Calculated properties

When TiNb3Al12 (Im-3m) is calculated with r2SCAN meta-GGA, the volume is 15.6 Å³ per atom.
When the Ba₂CaAg₂S₄ (010) surface (C2/m) (4.0 Å film) is calculated with vdW-DF-C09 (remark: doubtful: it includes the strain energy of another functional's geometry), the surface energy is 0.81 J/m².
We ran r2SCAN meta-GGA on substitutional Bi on the Sb site in LaRhNiSnSb (Cmme) (1 in 6) and found that its lattice constant a is 6.282 Å, its lattice constant b is 6.285 Å, its lattice constant c is 10.54 Å, its mean distance from the doped site to its 5 nearest neighbours is 2.698 Å and its change in volume per atom is 0.715 %.
We ran BEEF-vdW on the ScIrSn (10-10) surface (P-62m) (13.0 Å film) (remark: doubtful: it includes the strain energy of another functional's geometry) and found that its surface energy is 1.41 J/m².
We ran HSE06 hybrid DFT on the KGaPo₂ (101) surface (I4/mcm) (8.2 Å film) and found that its theoretical smallest direct gap is 1.900 eV.
We ran OFR2 on Hg₄PoTe₃ (Pm-3m) and found that its formation energy is -0.05 eV per atom.
We ran HSE06 hybrid DFT on substitutional Sn on the Ir site in Hf₂ZrIrN (Cmcm) (1 in 6) and found that its density of states within about 0.4 eV of the Fermi level is 0.392 states/eV per atom.
We ran PBEsol+DMFT on substitutional N on the O site (next to 1 Mo and 2 Ni) in wolframite-type NiMoO₄ (P2/c) (1 in 16) (remark: not the ground state) and found that its largest lasting moment of a d shell in the paramagnet is 1.789 μB and its largest instantaneous moment of a d shell is 1.857 μB.